Within r²SCAN+rVV10, tetragonal F2TeV [P4/mmm] (with the lattice vectors of TaTeF2) is found to have a density of states within about 0.2 eV of the Fermi energy of 0.751 states/eV per atom, a mean Fermi velocity ⟨vF⟩ of 2.150 10⁵ m/s, an electron spin polarization in an energy window around EF of 73.13 % and a maximum site-projected spin moment of 1.897 μ_B.

Within DFT-PBEsol, tetragonal Pb5S2Se2Te [I-4m2] (remark: doubtful: the cell's symmetry or starting geometry may have kept it from a lower structure) is found to have a cell volume per atom of 38.6 Å³ per atom.

rhombohedral C4GePb5 [R3m] was studied in DFT (LDA) (remark: doubtful: it includes the strain energy of another functional's geometry), where its formation energy equals 1.35 eV per atom.

Within DFT-PBE, tetragonal AgCo2Ni [P4mm] (with the lattice vectors of FeCo2Ni) is found to have a ħω_p,c of 5.535 eV, a product of resistivity and electron mean free path, averaged over directions of 6.539 10⁻¹⁶ Ω m², a basal-plane resistivity scaling figure of merit (ρ0λ) of 5.611 10⁻¹⁶ Ω m² and a c-axis resistivity–mean free path product of 9.774 10⁻¹⁶ Ω m².

Within MACE-MPA-0 (machine-learned potential), trigonal Mn2O6ScY [P-3m1] (remark: not the ground state) is found to have a cell volume per atom of 12.4 Å³ per atom.

Within SevenNet-0 (machine-learned potential), Zn4Te3Se [Pm-3m] (remark: without LO-TO splitting) is found to have a highest phonon wavenumber at q = 0 (without LO–TO splitting) of 133 1/cm.

Within DFT (LDA), 1T'-TaTe2 (uniaxial strain ∥ [100]: -4.5%, transverse dimensions constant) is found to have a density of states within about 0.2 eV of the Fermi energy of 0.348 states/eV per atom.

orthorhombic FeH2MnO4 [Pmc21] (at 2 gigapascals) was studied in SevenNet-0 (machine-learned potential), where its cell volume per atom equals 8.7 Å³ per atom.

A two-dimensional crystal of Se6Sn2Zr was studied in HSE06@PBE, where its calculated direct gap Eg,dir equals 1.659 eV.

CoNi2Si6 [P-3m1] (+4.5% shear strain between [1-100] and [0001]) was studied in rVV10, where its calculated Eg equals 0.00 eV.

Within PBE+U, monoclinic AgF6MnPt [Cc] is found to have an a-axis length of 5.490 Å, a b-axis lattice constant of 10.14 Å, a lattice parameter c of 9.451 Å and an angle β between the conventional lattice vectors a and c of 90.10 degrees.

tetragonal Hf2O8TiZr [I-42m] (+2% [110] uniaxial strain) was studied in revTPSS, where its calculated direct gap Eg,dir equals 3.463 eV.